| formula | case | theory | remark | result |
|---|---|---|---|---|
| clean C54-TiSi2(001) surface | tetrakis(dimethylamido)hafnium adsorbed on a full inhibitor layer of bis(dimethylamino)dimethylsilane (bound by SiMe2(NMe2)2 → SiC4H12N* + C2H6N*; 1.3 per nm²), less one molecule per cell,, 1.57 nm² surface unit cell | transition-state theory on optB88-vdW//r2SCAN+rVV10 | not checked against measurements; the slab has a lower form; with estimated vibrations | Arrhenius activation energy for molecular desorption (250 °C) 3.08 eV; decadic logarithm of the molecular desorption rate constant in s⁻¹ at 150 °C -12.7; decadic logarithm of the molecular desorption rate constant in s⁻¹ at 250 °C -5.6; decadic logarithm of the molecular desorption rate constant in s⁻¹ at 350 °C -0.9 |
| Si (Fd-3m) substitutionally doped with 1.5×10²¹ cm⁻³ C (3.12 at.%) | neutral dopants arranged periodically, fixed undoped r2SCAN cell, without spin-orbit interaction | HSE06 on r2SCAN geometries | not checked against measurements | dopant scattering strength for electrons 0.13 eV from the band edge at scattering vector 1.15 Å⁻¹, as rms matrix element times cell volume 19 eV Å³ |
| w-AlN:B with B at 25% of cation sites | zero external stress, single Al36B12N48 SQS cell, concerted ferroelectric switching via layered hexagonal geometry | LDA | not checked against measurements | polarization switching barrier 297.2 meV per formula unit; energy of the switched state referenced to the as-built state, dopants staying on the same sites -3.7 meV per formula unit |
| clean InP(001)-2×4 with mixed dimers | reaction AsH3(g) → AsH2* + H* (dissociative adsorption; AsH2 goes to the In atom and H to the P atom) at the two atoms of one dimer (bare In and bare P), 2.77 nm² cell | r2SCAN+rVV10 | not checked against measurements | precursor-state adsorption energy before reaction (negative = bound) -0.51 eV; E(product) − E(separated reactants) -1.05 eV |
| bare AlN(10-10) | surface Al atom (bonded to 3 N, and to O of the adsorbate; 0.1 Å above the adsorbate-free surface's top heavy atom) beside reacted EtOH (split into C2H5O (on Al) and H (on N)), coverage 1.08 per nm² | PBEsol ΔSCF on r2SCAN+rVV10 geometries | its lab check passed, but had no case like this; its calibration, in a metal, may not carry over; other products may be lower | Al 2p3/2 core-electron binding energy (CEBE) from the adsorbate-free substrate's vacuum level on a scale anchored to one measured line 77.82 eV |
| surface reaction Ti(C2H4)F3_ads → TiF3_ads + C2H4_ads on Al3Ti(110), Al termination | - | rev-vdW-DF2 | this method missed its lab check | reaction barrier measured from the adsorbed reactant 0.82 eV |
| solid Zn4(C4H10NO)3(OMe)(Me)4 (C4H10NO has SMILES CCN([O-])CC) | molecular crystal, space group R3, 1 formula unit per primitive cell | r2SCAN-D4//rev-vdW-DF2 | the same calculation in rev-vdW-DF2 missed its lab check on differences between like compounds; melting and decomposition are ignored; this method overstates metal-organics' vapor pressures, on average over tenfold | log10 of the 25 °C saturation vapor pressure in Pa -3.9; log10 of the 150 °C saturation vapor pressure in Pa 2.5; log10 of the 200 °C saturation vapor pressure in Pa 4.1; log10 of the 250 °C saturation vapor pressure in Pa 5.4; T_sub(P_vap = 1 Torr) 412 K |
| reaction cyclo[CCHCHCHCHCH]* → CHCHCHCHCHC* on Ru/Si-terminated CsCl-type RuSi(110) | - | harmonic transition-state theory on rev-vdW-DF2 | this method missed its lab check on barriers | log10 of the rate constant of the forward reaction in s⁻¹ at 200 °C -2.6; log10 of the rate constant of the forward reaction in s⁻¹ at 300 °C 0.1; log10 of the rate constant of the forward reaction in s⁻¹ at 400 °C 2.0; log10(k_rev/s⁻¹) at 300 °C 8.5 |